Calculated properties

LaVNiP2 (I-4m2), (100) surface, 7.6 Å film by r²SCAN+rVV10 => E_vac − E_CBM 3.88 eV
monoclinic Ge₃Sn₂ (Cm, monoclinic), neutral Sn monovacancy (site 4 of 4), 30-atom cell, Sn-rich growth conditions by HSE06 (remark: doubtful: it includes the strain energy of another functional's geometry) => ΔEf 3.14 eV
beta-LFP, Cu dopant on a Fe site, site fraction 1/4 by WC (remark: doubtful: the moment doesn't fit the electron count, so bands are partly filled on this k-mesh) => computed largest spacing between adjacent energy levels near the Fermi level 0.499 eV, computed gap between the highest occupied and lowest unoccupied levels 0.000 eV
tetragonal GeNbNi (I4/mmm, tetragonal) by PBEsol => lowest zone-center optical phonon frequency (negative if imaginary) 121.1 cm^-1
tetragonal Ag₂Al(100) surface (P4/nmm, tetragonal), t_film = 8.6 Å by r²SCAN => DOS within ~0.2 eV of EF 0.332 states/eV per atom
Br₆CrMgRb, (112̄0) thin film, ~10 Å thick, outermost Br replaced by Cl by WC => magnetic moment 0.33 μB per atom
orthorhombic CdCsRbSnTe₄ (I222, orthorhombic) by LC-ωPBE (remark: doubtful: it includes the strain energy of another functional's geometry) => alloy formation enthalpy from the I4̄2m parent compounds Rb₂CdSnTe₄ and Cs₂CdSnTe₄ 3.011 meV per atom
orthorhombic Nb₂PZr (Cmcm, orthorhombic) by MS0 => DOS within ~0.4 eV of EF 0.498 states/eV per atom
monoclinic CdKLiO₂ (C2/m, monoclinic) by HSE06 => density ρ 4.114 g/cm3, ⟨dNN⟩ 2.168 angstrom, unit-cell edge length a 11.50 angstrom, unit-cell parameter b 3.570 angstrom, cell length c 7.614 angstrom, β (conventional cell) 100.4 deg
Cs2MoOF5, (100) film, about 10 Å thick ({110} on the underlying cubic axes) by HSE06 => computed band gap Eg 3.00 eV
HgSnSe (P3m1), (11-20) surface, 4.1 Å film by r²SCAN => computed minimum direct band gap 1.497 eV
PbSnSe2, neutral Pb-on-Sn antisite in a sheet, 36-atom cell by r²SCAN+rVV10 => thickness between the outermost atoms 6.245 angstrom, average outward displacement of the defect's nearest neighbors -0.002 angstrom, largest atomic shift in the host crystal 0.088 angstrom